Computed values

compound & symmetry & case & method & distance between La and its nearest neighbor C in the +2 charge state [Å] & off-center distance of the La dopant, charge state +2 [Å] & distance between La and its nearest neighbor C in the +1 charge state [Å] & off-center distance of the La dopant, charge state +1 [Å] & distance between La and its nearest neighbor C in the 0 charge state [Å] & off-center distance of the La dopant, charge state 0 [Å] \\
\hline
4H-SiC & P63mc & La on Si's site, on the 2a site with 4 C neighbours at a mean 1.88 Å & DD-RSH-CAM & 2.29 & 0.12 & 2.30 & 0.18 & 2.30 & 0.20 \\